With PET-MAD-S 1.6 (machine-learned potential), we obtain for the v_In^{×} defect in Sc2InAlN4 (scandium indium aluminum nitride) (#47) (32-atom simulation cell, with respect to the elemental phases) an E_f of 4.06 eV.